First-principles data

HSE06 gives Nb₃TeBr₇ (space group P3m1) a calculated electronic band gap of 1.50 eV.

r2SCAN gives ScGa(CN₂)₃ (space group P6̄c2) a calculated electronic band gap of 1.65 eV.

HSE06 predicts that RaCaPb2F8 (space group P4/mmm) has a calculated electronic band gap of 5.45 eV.

HSE06 predicts that SrCuSbOS₂ (space group P2₁/m) has a calculated electronic band gap of 2.29 eV.

r2SCAN+rVV10 gives Bi2InS4I (space group C2/m) a calculated electronic band gap of 1.62 eV.

HSE06 predicts that cubic perovskite barium zirconium oxide has a calculated electronic band gap of 4.71 eV. Experiment gives it a band gap of 5.3 eV (cubic perovskite).

PBEsol gives La2I (space group P-3m1) a calculated electronic band gap of 0.00 eV.

DD-r2SCANH with spin-orbit coupling predicts that AgZn₄Te₄Br (space group R3m) has a calculated electronic band gap of 1.97 eV.